Calculations on the Al_Si-Cu_i complex in quartz (silica) (P3_221, trigonal) (charge 0) with DFT-r2SCAN (remark: such values missed their lab check) yield an initial-state chemical shift of the oxygen 1s binding energy for one atom 1.3 Å from the centre of the defect, referenced to the perfect lattice of -0.17 eV, an initial-state chemical shift of the oxygen 1s binding energy for one atom 1.4 Å from the centre of the defect, referenced to the perfect lattice of -0.36 eV, an initial-state chemical shift of the oxygen 1s binding energy for one atom 2.5 Å from the centre of the defect, referenced to the perfect lattice of -1.20 eV, an initial-state chemical shift of the silicon 2p binding energy for one atom 2.7 Å from the centre of the defect, referenced to the perfect lattice of -0.21 eV, an initial-state chemical shift of the silicon 2p binding energy for one atom 2.8 Å from the centre of the defect, referenced to the perfect lattice of -0.16 eV and an initial-state chemical shift of the oxygen 1s binding energy for one atom 2.8 Å from the centre of the defect, referenced to the perfect lattice of -1.21 eV.

With DFT-r2SCAN, we obtain for the Si_In-Ti_In complex in cubic indium(III) oxide (charge +2, on the In site with 6 O at 2.13 to 2.23 Å) (remark: such values missed their lab check) an initial-state chemical shift of the oxygen 1s binding energy for one atom 1.1 Å from the centre of the defect, referenced to the perfect lattice of 0.94 eV, an initial-state chemical shift of the oxygen 1s binding energy for one atom 1.6 Å from the centre of the defect, referenced to the perfect lattice of 0.59 eV, an initial-state chemical shift of the oxygen 1s binding energy for one atom 2.3 Å from the centre of the defect, referenced to the perfect lattice of 0.84 eV, an initial-state chemical shift of the oxygen 1s binding energy for one atom 2.5 Å from the centre of the defect, referenced to the perfect lattice of 0.82 eV, an initial-state chemical shift of the oxygen 1s binding energy for one atom 2.7 Å from the centre of the defect, referenced to the perfect lattice of 0.87 eV and an initial-state chemical shift of the oxygen 1s binding energy for one atom 2.8 Å from the centre of the defect, referenced to the perfect lattice of 0.77 eV.

With DFT-r2SCAN, we obtain for Ba on Hf's site next to interstitial Li in monoclinic HfO2 (P21/c) (charge -1) (remark: such values missed their lab check) an initial-state chemical shift of the oxygen 1s binding energy for one atom 0.9 Å from the centre of the defect, referenced to the perfect lattice of -0.58 eV, an initial-state chemical shift of the oxygen 1s binding energy for one atom 2.2 Å from the centre of the defect, referenced to the perfect lattice of -0.22 eV, an initial-state chemical shift of the oxygen 1s binding energy for one atom 2.4 Å from the centre of the defect, referenced to the perfect lattice of -0.50 eV, an initial-state chemical shift of the oxygen 1s binding energy for one atom 2.7 Å from the centre of the defect, referenced to the perfect lattice of -0.67 eV, an initial-state chemical shift of the oxygen 1s binding energy for one atom 3.0 Å from the centre of the defect, referenced to the perfect lattice of 0.10 eV and an O 1s binding energy shift from the defect-free crystal in the initial-state approximation, for one atom 3.2 Å from the defect centre (lower value of 2 site types at this distance) of -0.73 eV.

With DFT-r2SCAN, we obtain for the Nb_Zr-Sr_Zr complex in m-zirconium dioxide (charge -1) (remark: such values missed their lab check) an initial-state chemical shift of the oxygen 1s binding energy for one atom 4.2 Å from the centre of the defect, referenced to the perfect lattice of -0.43 eV and an initial-state chemical shift of the oxygen 1s binding energy for one atom 4.3 Å from the centre of the defect, referenced to the perfect lattice of -0.43 eV.

Calculations on Y_Ge in hexagonal germania (charge -1) with DFT-r2SCAN (remark: such values missed their lab check) yield an initial-state chemical shift of the oxygen 1s binding energy for one atom 3.4 Å from the centre of the defect, referenced to the perfect lattice of -0.70 eV, an initial-state chemical shift of the oxygen 1s binding energy for one atom 3.5 Å from the centre of the defect, referenced to the perfect lattice of -0.72 eV, an O 1s core-electron binding energy shift ΔCEBE referenced to defect-free bulk (initial-state model, mean of 2 atoms at a distance of 3.7 Å from the defect centre) of -0.60 eV and an initial-state chemical shift of the oxygen 1s binding energy for one atom 4.0 Å from the centre of the defect, referenced to the perfect lattice of -0.44 eV.

With DFT-r2SCAN, we obtain for the N_O-Zr_Sc complex in C-type scandia (charge 0, on the Sc site with 6 O at 2.08 to 2.16 Å) (remark: such values missed their lab check) an initial-state chemical shift of the oxygen 1s binding energy for one atom 3.4 Å from the centre of the defect, referenced to the perfect lattice of -0.08 eV, an initial-state chemical shift of the oxygen 1s binding energy for one atom 3.5 Å from the centre of the defect, referenced to the perfect lattice of -0.04 eV and an initial-state chemical shift of the oxygen 1s binding energy for one atom 4.2 Å from the centre of the defect, referenced to the perfect lattice of -0.06 eV.

With DFT-r2SCAN, we obtain for the Mg_Hf-Ti_Hf complex in ordered Hf0.5Zr0.5O2 (Pc, monoclinic) (polar orthorhombic phase, Hf and Zr in alternate (001) planes, charge -2) (remark: such values missed their lab check) an initial-state chemical shift of the oxygen 1s binding energy for one atom 0.9 Å from the centre of the defect, referenced to the perfect lattice of -0.05 eV, an initial-state chemical shift of the oxygen 1s binding energy for one atom 2.1 Å from the centre of the defect, referenced to the perfect lattice of -0.63 eV, an initial-state chemical shift of the oxygen 1s binding energy for one atom 2.4 Å from the centre of the defect, referenced to the perfect lattice of -0.72 eV, an initial-state chemical shift of the oxygen 1s binding energy for one atom 2.5 Å from the centre of the defect, referenced to the perfect lattice of -0.09 eV, an initial-state chemical shift of the oxygen 1s binding energy for one atom 2.6 Å from the centre of the defect, referenced to the perfect lattice of -0.26 eV and an initial-state chemical shift of the oxygen 1s binding energy for one atom 2.8 Å from the centre of the defect, referenced to the perfect lattice of -0.56 eV.

Calculations on the Sr_La-Zr_La complex in hexagonal lanthana (charge 0) with DFT-r2SCAN (remark: such values missed their lab check) yield an initial-state chemical shift of the oxygen 1s binding energy for one atom 4.1 Å from the centre of the defect, referenced to the perfect lattice of 0.21 eV, an initial-state chemical shift of the oxygen 1s binding energy for one atom 4.7 Å from the centre of the defect, referenced to the perfect lattice of -0.06 eV and an initial-state chemical shift of the oxygen 1s binding energy for one atom 5.2 Å from the centre of the defect, referenced to the perfect lattice of 0.09 eV.

With DFT-r2SCAN, we obtain for the Cl_O-Zn_Ga complex in beta-gallium(III) oxide (C2/m, monoclinic) (charge 0, on the O site with 3 Ga at 1.84 to 1.94 Å and the Ga site with 4 O at 1.84 to 1.87 Å) (remark: such values missed their lab check) an average initial-state O 1s core-level shift (CLS, binding-energy scale) from pristine bulk for 2 atoms in the shell 2.3 Å from the defect center, lower in value of the shell's 2 environments of -0.55 eV, an O 1s BE(defective) − BE(pristine), initial state only, single atom, higher-valued of 2 kinds of site at 2.3 Å from the defect centre of -0.35 eV, an O 1s core-electron binding energy shift ΔCEBE referenced to defect-free bulk (initial-state model, mean of 2 atoms at a distance of 3.1 Å from the defect centre) of -0.10 eV, an O 1s core-electron binding energy shift ΔCEBE referenced to defect-free bulk (initial-state model, mean of 2 atoms at a distance of 3.3 Å from the defect centre) of 0.21 eV, an initial-state chemical shift of the oxygen 1s binding energy for one atom 3.8 Å from the centre of the defect, referenced to the perfect lattice of 0.31 eV and an initial-state ΔBE(O 1s) w.r.t. perfect crystal (one atom at r = 3.9 Å from defect center, 3rd highest value of 3 site types at this r) of -0.08 eV.

With DFT-r2SCAN, we obtain for the C_O-Mg_Al complex in alpha-aluminum oxide (charge +1) (remark: such values missed their lab check) an initial-state chemical shift of the oxygen 1s binding energy for one atom 3.0 Å from the centre of the defect, referenced to the perfect lattice of 0.57 eV, an initial-state chemical shift of the oxygen 1s binding energy for one atom 3.1 Å from the centre of the defect, referenced to the perfect lattice of -0.03 eV, an initial-state chemical shift of the oxygen 1s binding energy for one atom 3.3 Å from the centre of the defect, referenced to the perfect lattice of 0.50 eV, an initial-state chemical shift of the oxygen 1s binding energy for one atom 3.4 Å from the centre of the defect, referenced to the perfect lattice of 0.17 eV, an initial-state chemical shift of the oxygen 1s binding energy for one atom 4.7 Å from the centre of the defect, referenced to the perfect lattice of 0.68 eV and an initial-state chemical shift of the oxygen 1s binding energy for one atom 4.8 Å from the centre of the defect, referenced to the perfect lattice of 0.73 eV.